Calculated properties

Task: estimate the TPSS result for NdRh6Ge4 (space group P-6m2).
Answer: density of states within about 0.4 eV of the Fermi energy 0.423 states/eV per atom

Q: What does PBEsol give for CoAg6Al (space group No. 123)?
A: The density of states within about 0.4 eV of the Fermi energy is 0.596 states/eV per atom and the maximum site-projected spin moment is 1.664 μ_B.

Q: What does HISS give for Mo4Ru6CoNi (space group No. 8) (-0.75% uniaxial strain along [001])?
A: The density of states within about 0.4 eV of the Fermi energy is 0.677 states/eV per atom.

Q: What does PBEsol give for Nb7Ni6 (space group No. 166) (at 5 GPa)?
A: The density of states within about 0.4 eV of the Fermi energy is 0.985 states/eV per atom.